DFT results

[revTPSS] beta-NbPt3, at 15 gigapascals: near-Fermi-level density of states (DOS, window half-width ≈ 0.4 eV) = 0.494 states/eV per atom